* α-cristobalite SiO2(101) surface with 4.9 single silanol groups per nm², band of the antisymmetric Hf-Cl stretch of Cl bonded to Hf (mixed with the torsion of OH bonded to Si; one mode per cell) at the reacting site before the step O-HfCl3* + H → O-HfCl2* + HCl (earlier: HfCl4 binds at O-H and loses Cl as HCl), A_cell = 1.6 nm²: r²SCAN+rVV10 (remark: not checked against measurements; less sure, as it couples to atoms that were held) absolute IR intensity A per cell (E-field perpendicular to the surface) 6.2 km/mol